DFT results

We ran DFT-HSE06 on MnZnS2 [Pna21] and found that its formation energy per atom is -1.1 eV/atom. When AgLaOTe [P4/nmm] is calculated with DFT-r2SCAN, the formation energy per atom is -2.1 eV/atom. When α-MnSe is calculated with DFT-r2SCAN, the modulus of elasticity in shear is 41 GPa and the Young's modulus E is 103 GPa. When Al11O15N [P1] is calculated with DFT-HSE06, the crystal density is 3.70 g/cm^3 and the formation energy ΔE_cp relative to the most competing phases is 51 meV per atom.